DFT results

L12 FePd3 (Pm-3m), no spin / DFT-LDA (remark: doubtful: it includes the strain energy of another functional's geometry) / energy relative to the ferromagnetic start 884.0 meV per Fe atom
PtFeF6 (#163), no spin / mBEEF (remark: doubtful: it includes the strain energy of another functional's geometry) / energy relative to the ferromagnetic start 1299 meV per Fe atom
Fe4PdPtB4 (P4/m), no spin / DFT-LDA (remark: doubtful: it includes the strain energy of another functional's geometry) / energy relative to the ferromagnetic start 109.1 meV per Fe atom
iron thiogallate (FeGa2S4) (#164), no spin / DFT-LDA (remark: doubtful: it includes the strain energy of another functional's geometry) / energy relative to the ferromagnetic start -748.8 meV per Fe atom
Zr2Fe2GeSb (I-42d), no spin / LAK (remark: doubtful: it includes the strain energy of another functional's geometry) / energy relative to the ferromagnetic start 879.5 meV per Fe atom
FeBa2F6 (#139), no spin / LDA+U (remark: doubtful: it includes the strain energy of another functional's geometry) / energy relative to the ferromagnetic start 1732 meV per Fe atom
In2Fe3B2 (#65), spins alternating (001) planes / r²SCAN (remark: doubtful: it includes the strain energy of another functional's geometry) / energy relative to the ferromagnetic start 12.14 meV per Fe atom
FeAu (R-3m), no spin / GGA-PBEsol (remark: doubtful) / energy relative to the ferromagnetic start 698.7 meV per Fe atom